* amorphous phase of In-Ga-Zn-O with 1:1:2 cation stoichiometry, O atom (neighbours Ga at 1.85 Å (which has 3 O), Zn at 2.00 Å (4 O), In at 2.26 Å (6 O); 2.75 Å from the defect) at an O vacancy (charge +1; the missing O was bonded to 1 In, 1 Ga and 2 Zn; nearest metals Ga at 1.7 Å, Zn at 2.2 Å, In at 2.4 Å, Zn at 2.9 Å and Ga at 3.2 Å): DFT (r2SCAN) (remark: a learned potential made the glass; this form is never the stable one in HSE06) local s spin magnetization inside the PAW sphere 0.005 electrons, spin-up minus spin-down p occupancy of the atom's PAW sphere 0.056 electrons
* gas-phase reaction BiCl2(hmds) → BiCl2 + hmds, hmds: bis(trimethylsilyl)amido: a collision-limit estimate on r²SCAN-D4//PBE0-D3(BJ) (remark: not checked against measurements) upper-limit estimate of log10(k∞ / s⁻¹) at T = 200 °C -5.8, upper-limit estimate of log10(k∞ / s⁻¹) at T = 300 °C -1.1, upper-limit estimate of log10(k∞ / s⁻¹) at T = 400 °C 2.1
* gas-phase dissociative electron attachment e⁻ + LaCl2(OMe) → LaCl(OMe) + Cl⁻: PBE0-D3(BJ)//ωB97X-D3(BJ) (remark: not checked against measurements) thermodynamic threshold (T = 0 K) 1.71 eV
* CH(a) + O(a) → OH(a) + C(a) step at the molybdenum (110) surface: rev-vdW-DF2 TS C···H distance (bond cleavage) 1.56 Å, d(H–O) at the transition state for the incipient bond 1.24 Å, TS imaginary mode frequency with a frozen slab (absolute value) 1509 cm^-1, net Bader charge of the adsorbate at the transition state -1.85 e, zero-point energy correction to the forward activation energy -0.12 eV
* hydroxylated α-Al2O3(0001) termination with 15.3 μ-OH/nm², surface O atom (bonded to H and Al, and to Al of the adsorbate; donating 2 H bonds to O; 0.3 Å above the adsorbate-free surface's top heavy atom) beside intact adsorbed AlCl3, at a coverage of 0.73/nm²: r²SCAN+rVV10 bonded O–H distance 0.99 Å, bonded O–Al distance 1.95 Å, O–Al bond length to the adsorbate 1.82 Å, H···O length of the shortest donated hydrogen bond 1.93 Å
* rhombohedral Li2BaMg2Si2 (R-3m, rhombohedral), at the r2SCAN equilibrium geometry: r²SCAN with spin–orbit coupling + Boltzmann transport with a constant relaxation time (remark: the same calculation in r2SCAN missed its lab check on Hall coefficients for a constant mean free path; its Fermi surface is small, so slight doping could change this greatly; it has a gap, or nearly one, in some functional, so may be no metal) ordinary Hall coefficient for B ∥ a and ωcτ ≪ 1 at 295 K (RH < 0 for electrons) -147 ×10⁻¹⁰ m³/C, ordinary Hall resistivity per unit field ρH/B at 295 K for weak B along c (negative for electron-like conduction) 81.9 ×10⁻¹⁰ m³/C, low-field ordinary Hall constant at 295 K, averaged over field directions (positive if hole-like) -71.0 ×10⁻¹⁰ m³/C
* zinc-blende GaAs (F-43m), vacancy of Ga, net spin 3 μB at charge 0 and 2 μB at charge -1: DFT (r2SCAN) (remark: the spin is unsure; this method missed its lab check) acceptor ionization energy (0/−) 0.03 eV, (0/−) thermodynamic transition level below the conduction band edge 0.93 eV
* densified amorphous SiO2, reaction Si-O + H2O → Si-OH + H-O of one molecule with one Si-O bond, at one 1.63 Å bond picked as typical, with the attacked Si bonded to 4 O, and the leaving O to 2 Si at an angle of 131° to the bond: PBE0-D3(BJ) on r²SCAN+rVV10 geometries (remark: barely checked against measurements; the glass is a bond-switching model; probably about 0.2 eV too low, to judge by coupled cluster on molecules; the attacked bond doesn't fully break) transition state energy ETS (referenced to the free gas and pristine glass) 1.73 eV